Calculated properties

monoclinic Li2ZrO3 [C2/c], Pb substituting for Li (site 2 of 2), 1 in 12 by GGA-PBE → lattice constant a 5.802 Å, lattice constant b 9.161 Å, lattice constant c 5.526 Å, mean distance from the doped site to its 6 nearest neighbours 2.571 Å, change in volume per atom 8.868 %
tetragonal CoFeMn [I4mm] by GGA-PBEsol → elastic constant C12 128.0 GPa, elastic constant C13 112.1 GPa, elastic constant C33 217.6 GPa, elastic constant C44 137.5 GPa, largest spin moment on one atom 2.189 μB, Poisson's ratio (Hill average) 0.246
rhombohedral ordered Ga<sub>0.5</sub>Al<sub>0.5</sub>N (11-20) [R3m], 7.8 Å thick by PBE0@PBE → theoretical band gap 3.91 eV
hexagonal HfSi (11-20) [P6<sub>3</sub>/mmc], 7.5 Å thick by GGA-PBE → mean distance to the nearest neighbour 2.647 Å, distance between the film's outermost nuclei 5.712 Å, shortest distance between two atoms 2.628 Å
hcp Ag by revPBE → density of states within about 0.2 eV of the Fermi level 0.290 states/eV per atom, mean Fermi velocity 13.46 10⁵ m/s
trigonal Al<sub>2</sub>Ni<sub>9</sub>Ge (0001) [P-3m1], 6.1 Å thick by SevenNet-l3i5 (machine-learned potential) → surface energy 1.94 J/m2
trigonal NiCo<sub>2</sub>Si<sub>6</sub> (11-20) [P-3m1], 5.7 Å thick by GGA-PBE → work function 4.73 eV
cubic Zn<sub>3</sub>Eu (110) [Fm-3m], 7.0 Å thick by MACE-MPA-0 (machine-learned potential) → surface energy 0.60 J/m2
orthorhombic TiO<sub>2</sub> (010) [Pnma], 5.5 Å thick by LDA → mean distance to the nearest neighbour 1.796 Å, distance between the film's outermost nuclei 4.917 Å, shortest distance between two atoms 1.791 Å
monoclinic GaIn<sub>2</sub>N<sub>3</sub> [C2/m], neutral Vac<sub>In</sub>, biaxially strained by +2.25% in the (10-10) plane ({211} in cubic notation), cell of 24 atoms, elemental reference states by PET-OMat-S (machine-learned potential) (remark: doubtful: the cells may differ in a second way, such as a distortion that only some of them made, so their differences needn't come from the stated change) → formation energy 2.91 eV
PtTiSe<sub>3</sub>Te, nanosheet by PET-MAD-S 1.6 (machine-learned potential) → formation energy -0.75 eV/atom
fcc Zr (001), 6.7 Å thick by WC → density of states within about 0.2 eV of the Fermi level 1.885 states/eV per atom
FeCoNi [I4mm] by GGA-PBEsol → formation energy 0.01 eV/atom
Co3Se4 [C2/m], (001) surface, 15.8 Å film by LDA → net magnetic moment 0.04 μB/atom
cubic Na<sub>4</sub>Cl<sub>3</sub>F [Pm-3m] by r2SCANh → theoretical band gap 6.60 eV
cubic AlPtMo<sub>6</sub> [Pm-3], Ag<sub>Pt</sub>, 1 of 4 replaced by GGA-PBEsol → substitution energy 2.16 eV